First-principles data

crystal & case & theory & remark & result \\
\hline
OH_ad on the rhodium (111) facet already bearing Cp ligands at a surface density of 1.3 nm⁻² & 1.57 nm² cell & rev-vdW-DF2 & - & net QTAIM charge on the adsorbate -0.46 e; adsorbate-induced work function change -0.03 eV; maximum harmonic vibrational wavenumber of the adsorbate 3543 cm-1 \\
MoO2Cl2 adsorbed on AlN(10-10), with one NH2 on each top Al and one H on each top N & coverage 1.08 per nm², intact & r²SCAN+rVV10 & - & net atoms-in-molecules (Bader) charge on the adsorbate -0.30 e; adsorption-induced change in vacuum level, ΔE$_{vac}$ 1.97 eV \\
CH2OH adsorbed on Mo(110) precovered with 1.1 PhMe per nm² & 1.75 nm² cell & rev-vdW-DF2 & - & net QTAIM charge on the adsorbate -0.55 e; adsorbate-induced work function change -0.12 eV; maximum harmonic vibrational wavenumber of the adsorbate 3406 cm-1 \\
SiH$_3$N(CH$_3$)$_2$/Si-terminated TaSi$_2$(10$\bar{1}$2) with an Cl precoverage of 7.9 nm⁻² & 1.53 nm² cell & rev-vdW-DF2 & the surface itself rearranges; the layer rearranges into a higher form than its reference, and a lower one may exist; an adsorbed state may be short-lived; it may split as it lands; the layer has a lower arrangement that the search missed; may include a further rebuilding of the surface & net QTAIM charge on the adsorbate -0.56 e; adsorbate-induced work function change -0.43 eV; maximum harmonic vibrational wavenumber of the adsorbate 3090 cm-1 \\
ZrCl$_4$ on Si-H- and NH-terminated β-Si$_3$N$_4$(0001) (6.0 and 6.0 per nm², respectively) & coverage 0.67 per nm², intact & r²SCAN+rVV10 & - & net atoms-in-molecules (Bader) charge on the adsorbate -0.04 e; adsorption-induced change in vacuum level, ΔE$_{vac}$ 0.49 eV \\
Ir(C$_2$H$_4$)$_2$(acetylacetonate) adsorbed on the Ir(211) surface pre-covered by 6.6 CH$_3$ species per nm² & 1.82 nm² cell, acac: acetylacetonate & rev-vdW-DF2 & - & net QTAIM charge on the adsorbate 0.06 e; adsorbate-induced work function change -0.11 eV; maximum harmonic vibrational wavenumber of the adsorbate 3101 cm-1 \\
MoCl adsorbed on Si-terminated Mo3Si(110) precovered with 5.9 Si per nm² & 1.35 nm² cell & rev-vdW-DF2 & - & net QTAIM charge on the adsorbate 0.02 e; adsorbate-induced work function change 0.30 eV; maximum harmonic vibrational wavenumber of the adsorbate 372 cm-1 \\
W(CO)$_6$ over fluorinated rutile SnO$_2$(110) bearing F at 4.7 nm⁻² in terminal and 4.7 nm⁻² in bridging sites & coverage 0.78 per nm², intact & r²SCAN+rVV10 & the gap nearly closes, so it's sensitive to the cell and method & net atoms-in-molecules (Bader) charge on the adsorbate 0.26 e; adsorption-induced change in vacuum level, ΔE$_{vac}$ -1.19 eV \\